| compound | case | functional | minimum H-Hf distance between adsorbate H and surface Hf [Å] | largest change in d(Ru–C) from the free to the adsorbed molecule [Å] |
|---|---|---|---|---|
| (benzene)(1,3-cyclohexadiene)ruthenium adsorbed on hydroxylated monoclinic HfO2(-111), with 2.3 terminal OH and 2.3 bridging OH per nm² | molecular adsorbate, areal density 0.76 nm⁻² | r²SCAN+rVV10 | 2.43 | 0.021 |